Simulation summary

We ran rev-vdW-DF2 on CHOH on Ir(111) with 5.8 preadsorbed CH3C per nm² (cell cross-section 1.03 nm^2) (remark: this method missed its lab check on clean surfaces) and found that its E_form (ref. CH4(g), H2O(g), H2(g)) is 1.21 eV and its E_ads − E_ads(clean surface), positive if weaker is 0.28 eV.

When the Si_Ga–Zn_Ga complex in zinc-blende GaP (charge 0, Cs symmetry, local vibrational mode: the 3rd highest of 3) is calculated with PBEsol at r2SCAN's lattice, the harmonic vibrational frequency (64-site supercell, single k-point) is 441 1/cm.